{"compound": "orthorhombic CuGaS2", "space_group": "Pmn2_1, No. 31", "method": "PBE", "density of states N(E) averaged over approximately E_F ± 0.2 eV [states/eV per atom]": 0.035}
{"compound": "CoFe", "space_group": "Cmmm", "system": "(100) surface, 8.3 Å film", "method": "PBE", "density of states N(E) averaged over approximately E_F ± 0.2 eV [states/eV per atom]": 1.013, "spin polarization near E_F [%]": -66.69, "max. atomic spin moment m_s [Bohr magnetons]": 2.998}
{"compound": "TiCu", "system": "slab model of the (100) surface, thickness t ≈ 8 Å", "method": "WC", "density of states N(E) averaged over approximately E_F ± 0.2 eV [states/eV per atom]": 0.998}
{"compound": "(001)-oriented cubic NbAl12 surface", "space_group": "Im-3, No. 204", "system": "film thickness 3.8 Å", "method": "optB88-vdW", "density of states N(E) averaged over approximately E_F ± 0.2 eV [states/eV per atom]": 0.677}
{"compound": "Ru", "system": "slab model of the (111) surface, thickness t ≈ 13 Å", "method": "PBEsol", "density of states N(E) averaged over approximately E_F ± 0.2 eV [states/eV per atom]": 1.219}
{"compound": "(010)-oriented orthorhombic TaNb2CN2 surface", "space_group": "Imm2, No. 44", "system": "film thickness 8.8 Å", "method": "r2SCAN", "density of states N(E) averaged over approximately E_F ± 0.2 eV [states/eV per atom]": 0.402}
{"compound": "HfTaO4", "space_group": "P4/mmm", "system": "(101) surface, 8.6 Å film", "method": "PW91", "density of states N(E) averaged over approximately E_F ± 0.2 eV [states/eV per atom]": 0.692}
{"compound": "(001)-oriented tetragonal MnAu2 surface", "space_group": "I4/mmm, No. 139", "system": "film thickness 17.2 Å", "method": "PBE", "density of states N(E) averaged over approximately E_F ± 0.2 eV [states/eV per atom]": 0.439, "spin polarization near E_F [%]": -34.63, "max. atomic spin moment m_s [Bohr magnetons]": 3.875}
{"compound": "(0001)-oriented hexagonal close-packed Zn surface", "system": "film thickness 12.4 Å", "method": "PBEsol", "density of states N(E) averaged over approximately E_F ± 0.2 eV [states/eV per atom]": 0.226}
{"compound": "(010)-oriented monoclinic Ni2GeSi surface", "space_group": "P2_1/m, No. 11", "system": "film thickness 3.4 Å", "method": "PBEsol", "remark": "doubtful", "density of states N(E) averaged over approximately E_F ± 0.2 eV [states/eV per atom]": 0.321}
{"compound": "Cu2As", "space_group": "P4/nmm", "system": "(001) surface, 11.9 Å film", "method": "revPBE", "density of states N(E) averaged over approximately E_F ± 0.2 eV [states/eV per atom]": 0.420}
{"compound": "Zr", "space_group": "Fm-3m", "system": "(111) surface, 5.1 Å film", "method": "r2SCAN", "density of states N(E) averaged over approximately E_F ± 0.2 eV [states/eV per atom]": 1.833}
{"compound": "β′-AuZn", "method": "WC", "density of states N(E) averaged over approximately E_F ± 0.2 eV [states/eV per atom]": 0.231, "average Fermi velocity [10⁵ m/s]": 15.35}
{"compound": "CoAl", "system": "slab model of the (110) surface, thickness t ≈ 8 Å", "method": "PBE", "density of states N(E) averaged over approximately E_F ± 0.2 eV [states/eV per atom]": 0.747}
{"compound": "monoclinic HfSnTe3S", "space_group": "Pm, No. 6", "system": "2D form, 1-layer-thick film", "method": "LDA", "remark": "doubtful", "density of states N(E) averaged over approximately E_F ± 0.2 eV [states/eV per atom]": 0.262}
{"compound": "FeSe", "space_group": "P4/nmm", "system": "sheet, 3 layers", "method": "PBEsol", "remark": "doubtful", "density of states N(E) averaged over approximately E_F ± 0.2 eV [states/eV per atom]": 0.743}
{"compound": "RuRhAl2", "system": "slab model of the (110) surface, t ≈ 10 Å, outermost Al atoms replaced with Ti", "method": "vdW-DF-cx", "density of states N(E) averaged over approximately E_F ± 0.2 eV [states/eV per atom]": 0.652}
{"compound": "(001)-oriented tetragonal LiCoAs surface", "space_group": "P4/nmm, No. 129", "system": "film thickness 18.2 Å", "method": "PBEsol", "density of states N(E) averaged over approximately E_F ± 0.2 eV [states/eV per atom]": 0.755}
{"compound": "SnTaVS6", "space_group": "P312", "method": "LDA", "density of states N(E) averaged over approximately E_F ± 0.2 eV [states/eV per atom]": 0.485, "spin polarization near E_F [%]": 55.67, "max. atomic spin moment m_s [Bohr magnetons]": 0.881}
{"compound": "WGeSi", "space_group": "I4mm", "system": "(110) surface, 4.6 Å film", "method": "PW91", "density of states N(E) averaged over approximately E_F ± 0.2 eV [states/eV per atom]": 0.879}
{"compound": "YbZrSi2", "space_group": "Amm2", "system": "(010) surface, 4.1 Å film", "method": "PBE", "remark": "doubtful", "density of states N(E) averaged over approximately E_F ± 0.2 eV [states/eV per atom]": 0.815}
{"compound": "Ti2AlN MAX phase", "method": "r2SCAN", "density of states N(E) averaged over approximately E_F ± 0.2 eV [states/eV per atom]": 0.451}
{"compound": "(10-10)-oriented trigonal CoNi2Si6 surface", "space_group": "P-3m1, No. 164", "system": "film thickness 13.0 Å", "method": "PBEsol", "density of states N(E) averaged over approximately E_F ± 0.2 eV [states/eV per atom]": 0.306}
{"compound": "tetragonal Al2CoCu", "space_group": "P4/mmm, No. 123", "method": "PBEsol", "density of states N(E) averaged over approximately E_F ± 0.2 eV [states/eV per atom]": 0.483, "average Fermi velocity [10⁵ m/s]": 4.387}
{"compound": "GaAl2", "space_group": "I4/mmm", "system": "(001) surface, 11.7 Å film", "method": "LDA", "remark": "doubtful", "density of states N(E) averaged over approximately E_F ± 0.2 eV [states/eV per atom]": 0.387}
{"compound": "(100)-oriented monoclinic Zr4PtZn surface", "space_group": "C2/m, No. 12", "system": "film thickness 16.1 Å", "method": "PBE", "remark": "doubtful: the cell's symmetry or starting geometry may have kept it from a lower structure", "density of states N(E) averaged over approximately E_F ± 0.2 eV [states/eV per atom]": 1.092}
{"compound": "(110)-oriented L10 AuCu surface", "space_group": "P4/mmm, No. 123", "system": "film thickness 16.0 Å", "method": "PBE", "density of states N(E) averaged over approximately E_F ± 0.2 eV [states/eV per atom]": 0.325}
{"compound": "(100)-oriented orthorhombic MgPb surface", "space_group": "Pmma, No. 51", "system": "film thickness 13.3 Å", "method": "LDA", "remark": "doubtful: the k-mesh, or the interpolation on it, may be too coarse", "density of states N(E) averaged over approximately E_F ± 0.2 eV [states/eV per atom]": 0.401}
{"compound": "(100)-oriented tetragonal LiFeAs surface", "space_group": "P4/nmm, No. 129", "system": "film thickness 5.7 Å", "method": "vdW-DF-C09", "density of states N(E) averaged over approximately E_F ± 0.2 eV [states/eV per atom]": 0.769, "spin polarization near E_F [%]": -25.83, "max. atomic spin moment m_s [Bohr magnetons]": 1.867}
{"compound": "(001)-oriented B1 InN surface", "system": "film thickness 9.3 Å", "method": "PBEsol", "density of states N(E) averaged over approximately E_F ± 0.2 eV [states/eV per atom]": 0.067}
{"compound": "(001)-oriented AuCd-type MoPt surface", "system": "film thickness 14.7 Å", "method": "r²SCAN+rVV10", "density of states N(E) averaged over approximately E_F ± 0.2 eV [states/eV per atom]": 0.754}
{"compound": "(001)-oriented orthorhombic NbV2Si6 surface", "space_group": "C222, No. 21", "system": "film thickness 6.4 Å", "method": "PBE", "density of states N(E) averaged over approximately E_F ± 0.2 eV [states/eV per atom]": 0.973}